Simulation summary

1. bare (001)-oriented monoclinic WO₃ surface, ordered monolayer of the phosphonic acid C6H2F5O3P (R-PO(OH)2 → RPO3H* + H*, R = pentafluorophenyl, H* on a surface anion), 1.84 molecules per nm², 1 per cell: rev-vdW-DF2 (remark: protons moved, so the layer isn't quite the equation's product) mean molecule–substrate bond count 1 per molecule, O(molecule)–W(surface) bond length 2.15 angstrom
2. (111) face of bare rhodium, ordered monolayer of the phosphonic acid C6H7O3P (R-PO(OH)2 → RPO3* + H2, R = phenyl), 4.02 molecules per nm², 2 per cell: rev-vdW-DF2 mean molecule–substrate bond count 3 per molecule, average O–Rh bond length (molecule–surface) 2.04 angstrom
3. (111) face of bare aluminum, ordered monolayer of the phosphonic acid C6H2F5O3P (R-PO(OH)2 → RPO3H* + ½ H2, R = pentafluorophenyl), 4.15 molecules per nm², 2 per cell: rev-vdW-DF2 mean molecule–substrate bond count 2 per molecule, average O–Al bond length (molecule–surface) 1.96 angstrom
4. wurtzite ZnO, clean (10-10) surface, ordered monolayer of the phosphonic acid C12H11O3P (R-PO(OH)2 → RPO3H* + H*, R = biphenyl-4-yl, H* on a surface anion), 2.39 molecules per nm², 2 per cell: rev-vdW-DF2 (remark: protons moved, so the layer isn't quite the equation's product) mean molecule–substrate bond count 2 per molecule, average O–Zn bond length (molecule–surface) 1.94 angstrom